First-principles data

compound	space group	theory	result
Pt₃Al	#221	PBEsol	VRH Poisson's ratio 0.315; polycrystalline P-wave velocity 4.761 km s⁻¹; transverse sound velocity vt of the polycrystalline aggregate 2.477 km s⁻¹; Debye temperature derived from elastic moduli 338.1 K
antiperovskite Ti₃TlC	-	HSE06	VRH Poisson's ratio 0.266; polycrystalline P-wave velocity 6.031 km s⁻¹; transverse sound velocity vt of the polycrystalline aggregate 3.408 km s⁻¹; Debye temperature derived from elastic moduli 457.3 K
TiOsRuSi	#216	PBEsol	VRH Poisson's ratio 0.282
Fe13Sn3	Pm-3m	PET-OMat-S (machine-learned potential)	VRH Poisson's ratio 0.317
TiVCoAl	#216	PBEsol	VRH Poisson's ratio 0.258; polycrystalline P-wave velocity 7.101 km s⁻¹; transverse sound velocity vt of the polycrystalline aggregate 4.054 km s⁻¹; Debye temperature derived from elastic moduli 566.7 K
PdPt3Te8	R-3	PBEsol	VRH Poisson's ratio 0.356; polycrystalline P-wave velocity 3.842 km s⁻¹; transverse sound velocity vt of the polycrystalline aggregate 1.817 km s⁻¹; Debye temperature derived from elastic moduli 211.8 K
Ta₂RuCo₃Ni₂	#65	r2SCAN	VRH Poisson's ratio 0.276; polycrystalline P-wave velocity 5.643 km s⁻¹; transverse sound velocity vt of the polycrystalline aggregate 3.141 km s⁻¹; Debye temperature derived from elastic moduli 449.2 K
IrRhZnIn	#215	PBEsol	VRH Poisson's ratio 0.320; polycrystalline P-wave velocity 4.848 km s⁻¹; transverse sound velocity vt of the polycrystalline aggregate 2.492 km s⁻¹; Debye temperature derived from elastic moduli 338.4 K
ScCu₅	#216	PBEsol	VRH Poisson's ratio 0.340
Co₃IrAl₂Ga₂	#47	r2SCAN	VRH Poisson's ratio 0.340; polycrystalline P-wave velocity 5.430 km s⁻¹; transverse sound velocity vt of the polycrystalline aggregate 2.671 km s⁻¹; Debye temperature derived from elastic moduli 388.8 K
KSrRhH6	F-43m	PBEsol	VRH Poisson's ratio 0.262; polycrystalline P-wave velocity 4.238 km s⁻¹; transverse sound velocity vt of the polycrystalline aggregate 2.405 km s⁻¹; Debye temperature derived from elastic moduli 343.0 K
Hf₃ZrO	#221	HSE12	VRH Poisson's ratio 0.240